Calculated properties

[r2SCAN] Th2NiC (Cmcm), (101) surface, no spin: work function = 2.89 eV
[r2SCAN] La5Cu4AgAl15 (I4), no spin: calculated band gap = 0.00 eV